Simulation summary

We ran DFT-PBEsol on NbNiCuAl in #186 and found that its volume per atom is 13.6 A^3/atom.
When LaCu2Ga3 in #191 is calculated with optB86b-vdW, the E_form is -0.44 eV/atom.
We ran DFT-HSE06 on In3Ga2P2As3 in #5 (fixed In3Ga2P2Sb3 cell) and found that its calculated Eg^dir is 0.203 eV.
When nickel phosphorus triselenide (NiPSe3) in #12 (+2.4% (001) biaxial strain) is calculated with DFT-r2SCAN (remark: not the ground state), the highest spin moment of any atom is 1.382 μ_B.
When Ba2MnZn2As2O2 in #139 (+1% (001) biaxial strain) is calculated with DFT-HSE06, the magnetic moment per atom is 0.55 μB/atom.
When InGaTe2 in I4/mcm (-0.5% uniaxial strain along [100]) is calculated with MACE-MPA-0 (machine-learned potential), the volume per atom is 31.3 A^3/atom.
When In2GaAlN4 in P-42m is calculated with GFN1-xTB (tight binding), the volume per atom is 14.7 A^3/atom.
When Ga4NAs3 in #25 is calculated with DFT-HSE06, the volume per atom is 19.5 A^3/atom.